{"compound": "IrWO5", "space_group": "Amm2, no. 38", "system": "under uniaxial strain of +2% in the [010] direction", "method": "PET-MAD-S 1.6 (machine-learned potential)", "energy relative to the unstrained cell [meV/atom]": 5.420, "uniaxial stress, positive in tension [GPa]": 6.585}
{"compound": "AuGaSe2", "space_group": "P3m1", "method": "TPSS", "density of states within about 0.2 eV of the Fermi level [states/eV per atom]": 0.229, "mean Fermi velocity [10⁵ m/s]": 3.725}
{"compound": "IrCoSi2", "space_group": "P21, no. 4", "system": "under uniaxial strain of +2.4% in the [001] direction", "method": "PBEsol", "lattice constant a [Å]": 4.523, "lattice constant b [Å]": 4.557, "lattice constant c [Å]": 4.689, "density [g/cm³]": 10.56, "mean distance to the nearest neighbour [Å]": 2.362, "shortest distance from Ir to its first shell of neighbours [Å]": 2.383}
{"compound": "LaCuOSe", "space_group": "P4/nmm, no. 129", "system": "biaxially strained by +1% in the (001) plane", "method": "PBEsol", "lowest optical phonon at the zone centre (negative if imaginary) [cm⁻¹]": 47.55, "mean electronic relative permittivity": 8.385, "long-wavelength refractive index (mean over directions)": 2.896}
{"compound": "GeTa3C3Sn", "space_group": "R3m, no. 160", "method": "PET-OMAD-S (machine-learned potential)", "lowest optical phonon at the zone centre (negative if imaginary) [cm⁻¹]": 41.04}
{"compound": "Na2MgSiO4", "space_group": "C2221, no. 20", "method": "r2SCAN", "hole mass (harmonic mean over directions) [m_e]": 3.208}
{"compound": "willemite-II Si3N4", "system": "biaxially strained by +3% in the (111) plane", "method": "GFN1-xTB (tight binding)", "energy relative to the unstrained cell [meV/atom]": 24.46, "mean in-plane stress, positive in tension [GPa]": 12.14}
{"compound": "GaAs", "space_group": "P63/mmc, no. 194", "method": "PBE", "density of states within about 0.2 eV of the Fermi level [states/eV per atom]": 0.448, "energy relative to the wurtzite structure [meV/atom]": 323.0}